Simulation summary

We ran HSE12s+SOC on the (11-20) surface of HfWN (P3m1) (6.2 Å film) and found that its calculated E_gap is 0.00 eV. We ran HSE06 on the (010) surface of Sc6Au5Ga (Cmmm) (7.1 Å film) and found that its calculated E_gap is 0.00 eV. We ran LDA on orthorhombic Pd₅SnTe₂ (#69) and found that its calculated E_gap is 0.00 eV. We ran LDA on cubic LiPbRhZr (#216) and found that its calculated E_gap is 1.22 eV.